First-principles data

Formula	Case	Method	Remark	Adsorption energy before reaction (negative if bound) [eV]	Reaction energy (from the separated reactants to the product) [eV]
otherwise H-covered Si(110)	reaction SiH3CH3(g) → SiH2CH3* + H* (dissociative adsorption) at two bonded surface atoms (bare Si and bare Si), 1.25 nm² cell	rev-vdW-DF2//r2SCAN+rVV10	not checked against measurements	-0.46	-2.18